compound  system  method  remark  mean length of the stretching bonds [Å]
a-InGaZnO₄ with 6.9 surface OH sites per nm²  band of the Ga-O stretch of O bonded to Al, Ga and In (mixed with the Al-O stretch of O bonded to Al, Ga and In; skeletal bend at In bonded to five O; one mode per cell) at the reacting site after the step O-H* + AlMe3 → O-AlMe2* + CH4, 1.2 nm² per periodic cell  rev-vdW-DF2  one small patch, and a learned potential made the glass; the product may have lower forms  1.828